Computed values

MACE-MPA-0 (machine-learned potential) run on Sn4Cr (Im-3m, cubic) finished: E_f = 0.15 eV atom⁻¹
r2SCAN run on CoVZrSi2 (I-4m2, tetragonal) finished: net magnetization = 0.52 Bohr magnetons per atom
r2SCAN run on calcium hexafluorosilicate (Fm-3m, cubic), with the lattice vectors of CaTiF6 finished: static relative permittivity = 6.2
LC-ωPBE run on Ga2ScYN4 (P4mm, tetragonal), with the lattice vectors of YScIn2N4 (remark: doubtful: this method may have relaxed the cell to another structure than the given one; without LO-TO splitting) finished: highest-frequency Γ mode without LO–TO splitting = 817 1/cm
HSE06 run on Zn4CdTe5 (P3m1, trigonal), under biaxial strain of -1% in the (0001) plane finished: theoretical smallest valence-to-conduction band gap at the same k-point = 1.831 eV
PBEsol run on Al2NP (Pmn21, orthorhombic), under biaxial strain of +3% in the (001) plane finished: V/N = 15.1 A^3/atom
LDA run on Cu4RuNb (F-43m, cubic) finished: E_f = -0.02 eV atom⁻¹
r2SCAN run on Al2ZnPtBa (I4mm, tetragonal) finished: phonon-limited in-plane resistivity ρab at 300 K = 34.81 μΩ·cm, e-ph resistivity at 300 K (I ∥ c) = 69.60 μΩ·cm, electron-phonon coupling parameter = 1.006, mean free path of electrons at 300 K = 3.428 nm
DD-PBE0 run on SnCdPb2Se4 (R3m, rhombohedral), uniaxial ε_[0001] = +1.6%, ε⊥ = 0 finished: theoretical VBM–CBM gap = 0.64 eV
HSEsol run on SnAg2 (P-1, triclinic) finished: density of states within about 0.4 eV of the Fermi energy = 0.277 states/eV per atom
SevenNet-l3i5 (machine-learned potential) run on Os2BaO6 (P-31m, trigonal) finished: elastic stiffness c44 = 27.40 GPa, Hill-averaged Poisson ratio = 0.344, longitudinal wave velocity of the polycrystalline aggregate = 4.088 km s⁻¹, isotropic aggregate VS = 1.993 km s⁻¹, θD from elastic constants = 266.9 K
AM05 run on Ca2SrP2 (P-3m1, trigonal) finished: directional harmonic mean hole mass ⟨1/mh*⟩⁻¹ = 0.674 m0, modulus of rigidity (Hill average) = 23.37 GPa, Hill Young's modulus EH = 59.17 GPa, elastic stiffness c11 = 75.57 GPa, elastic stiffness c12 = 34.57 GPa